Simulation summary

Hf atom occupying an Mo site in amorphous MoN, arithmetic mean over sites by RPBE on r2SCAN geometries (remark: not checked against measurements; a learned potential made the glass; some hops don't start from their lowest state; sites were chosen for an easy hop of the host's atom) -> barrier to hop into a neighbouring Mo vacancy 0.64 eV